r2SCAN+rVV10 run on one antimony atom on an unsupported, defect-free monolayer of GaSe (remark: this method missed its lab check) finished: binding energy at the most stable site, relative to the free atom (positive = bound) = 0.20 eV, transition-state energy for penetration relative to the free atom = 0.98 eV, lowest-energy-site energy with respect to bulk antimony = 2.59 eV, ETS for penetration vs. bulk Sb = 3.77 eV